Computed values

formula & space group & system & theory & remark & result \\
\hline
ordered Hf0.75Ti0.25O2 & P-4m2 & - & DFT-r2SCAN & doubtful: it includes the strain energy of another functional's geometry & E_f -3.69 eV/atom \\
m-zirconia & - & -0.75% uniaxial strain along [010] & DFT-PBEsol & - & electron effective mass 1.57 m_e \\
Li2H6SeSO10 & P1 & - & rev-vdW-DF2 & doubtful & direction-averaged hole mass m_h (harmonic mean) 4.174 m_e \\
antifluorite Li2Te & Fm-3m & -1.5% uniaxial strain along [001] & DFT-PBEsol & - & strain energy 0.613 meV per atom; uniaxial stress σ (positive in tension) -0.579 GPa \\
InAlO3 & R3c & - & DFT-PBE & - & minimum optical phonon frequency ω_min at the Γ point (imaginary modes negative) 140.6 cm^-1; average ε_∞ 4.227 \\
GaAl2N3 & P63mc & - & DFT (LDA) & - & atomic volume 10.5 Å³ per atom \\
rocksalt silicon carbide & - & - & DFT-PBE & - & D(E) averaged from about 0.2 eV below to about 0.2 eV above E_F 0.142 states/eV per atom \\
InSe (indium monoselenide) & - & two-dimensional crystal & DFT-r2SCAN & - & direction-averaged hole mass m_h (harmonic mean) 4.048 m_e \\
LiCu4PAs2 & P4/mmm & at 12 GPa & DFT-PBEsol & - & D(E) averaged from about 0.2 eV below to about 0.2 eV above E_F 0.308 states/eV per atom \\
Co3Ag & Pmmm & - & PW91 & - & magnetic moment 1.26 Bohr magnetons per atom \\
ordered Sb2S1.5Se1.5 & - & two-dimensional crystal, +2% biaxial strain in its plane & DFT-HSE06 & - & computed min. direct gap 1.679 eV \\
FeTaS2Te2 & P-6m2 & - & rev-vdW-DF2 & - & D(E) averaged from about 0.2 eV below to about 0.2 eV above E_F 1.116 states/eV per atom; DOS spin polarization near E_F -10.23 %; largest single-site spin moment (m_max) 1.555 Bohr magnetons \\
CdMg2ZnS3Se & Cm & +2.4% biaxial strain in the (001) plane, other dimensions held & DFT-r2SCAN & - & computed bandgap 2.40 eV \\
ordered Mg0.2Cd0.8Se & I-4m2 & -1% uniaxial strain along [110] & DFT-PBEsol & - & strain energy 0.240 meV per atom; uniaxial stress σ (positive in tension) -0.243 GPa \\
Sr2OsO2S2 & Imm2 & - & DFT-PBE & - & D(E) averaged from about 0.2 eV below to about 0.2 eV above E_F 0.370 states/eV per atom \\
Mg4AlNbO8 & I-4 & +1.12% shear strain between [001] and [100] & DFT-PBE & - & strain energy 0.272 meV per atom; σ_shear 0.606 GPa \\